DFT results

Formula & Case & Theory & Remark & Length of the new H-O bond in the product [Å] & Length of the new Ru-H bond in the product [Å] \\
\hline
amorphous SiO2 with 4.1 OH per nm², carrying the product of O-H* + RuCp2 → O-Ru(C5H5)* + CpH & reaction Ru(C5H5)* + H2 → RuH(C5H5)* + H* (with that H on an atom that held the fragment), 1.45 nm² cell & r2SCAN+rVV10 & one patch of a glass that a learned potential made; the precursor's own reaction is doubtful; the slab has a lower form & 1.04 & 1.69 \\